DFT results

Q: What does HSE06 give for Mo1 Nb1 Se2 Te2 [P3m1, no. 156] (remark: doubtful: it includes the strain energy of another functional's geometry)?
A: The formation energy is -0.63 eV per atom.

Task: estimate the r2SCAN result for Cu2 Mg1 S1 Se3 Si1 [Cm, no. 8].
Answer: formation energy -0.69 eV per atom

Task: estimate the PET-MAD-S 1.6 (machine-learned potential) result for In2 Pd1 [I4/mcm, no. 140].
Answer: formation energy -0.42 eV per atom

Q: What does optB88-vdW give for Au1 Ba2 Cu1 [P6_3/mmc, no. 194]?
A: The formation energy is -0.40 eV per atom.

Q: What does vdW-DF-cx give for ordered Hf0.5Ti0.5SSe [C2/m, no. 12] (remark: doubtful: it includes the strain energy of another functional's geometry)?
A: The formation energy is -1.41 eV per atom.

Task: estimate the HSE06 result for Lu3 N4 Ta1 [Cmmm, no. 65] (remark: doubtful: it includes the strain energy of another functional's geometry).
Answer: formation energy -1.67 eV per atom

Task: estimate the PET-OMAD-S (machine-learned potential) result for Al1 Au1 Se2 [I-42d, no. 122].
Answer: formation energy -0.42 eV per atom

Task: estimate the PET-OMAD-S (machine-learned potential) result for Pb1 Ti5 [Cmmm, no. 65].
Answer: formation energy -0.08 eV per atom

Q: What does PET-OMAD-S+D3(BJ) (machine-learned potential) give for ordered CdS0.25Se0.25Te0.5 [P-42m, no. 111]?
A: The formation energy is -0.40 eV per atom.

Q: What does r2SCAN give for ScNb3Zr2 [P-62m]?
A: The formation energy is 0.23 eV per atom.

Q: What does HSE06 give for Cu1 Ni1 Ta1 [P-6m2, no. 187]?
A: The formation energy is -0.02 eV per atom.

Q: What does r2SCAN give for Bi1 F6 Rb1 Zn1 [P312, no. 149]?
A: The formation energy is -2.64 eV per atom.

Q: What does PBEsol give for C1 Ge2 Pb5 [Pmm2, no. 25]?
A: The formation energy is 0.43 eV per atom.

Q: What does r2SCAN give for Ba1 Mg3 Se4 [P6_3/mmc, no. 194]?
A: The formation energy is -1.60 eV per atom.

Task: estimate the HSE06 result for Ag1 Hf1 Pd3 Zr1 [Imm2, no. 44].
Answer: formation energy -0.78 eV per atom

Q: What does r2SCAN give for ordered Zn0.75Hg0.25S [Amm2, no. 38]?
A: The formation energy is -0.74 eV per atom.

Q: What does rVV10 give for Ta3TeS [Cmcm]?
A: The formation energy is -0.42 eV per atom.

Q: What does HSE06 give for Au1 Cd1 Rh1 Zn3 [I4/mmm, no. 139]?
A: The formation energy is -0.30 eV per atom.

Q: What does GAM give for Li2MgGeS4 [I-4] (remark: doubtful: it includes the strain energy of another functional's geometry)?
A: The formation energy is -0.89 eV per atom.

Task: estimate the MACE-MPA-0 (machine-learned potential) result for Cs2PdBr4 [I4/mmm].
Answer: formation energy -1.38 eV per atom

Q: What does r2SCAN give for C40 tantalum disilicide?
A: The formation energy is -0.45 eV per atom.
In experiments on it, the formation enthalpy is -119.2 kJ/mol (hexagonal).

Task: estimate the MACE-MPA-0 (machine-learned potential) result for Ag1 Li1 Se6 Sr2 Y2 [Amm2, no. 38].
Answer: formation energy -1.67 eV per atom

Q: What does HSE06 give for Nb1 Rh1 [P4/mmm, no. 123]?
A: The formation energy is -0.55 eV per atom.

Task: estimate the LDA result for B4 Ga1 P4 Sb1 [I-4, no. 82] (remark: doubtful: it includes the strain energy of another functional's geometry).
Answer: formation energy -0.19 eV per atom